DFT results

formula & symmetry & method & mean atomic volume [Å³ per atom] \\
\hline
HfZr4Ti3Si8 & Pm & PET-MAD-S 1.6 (machine-learned potential) & 16.5 \\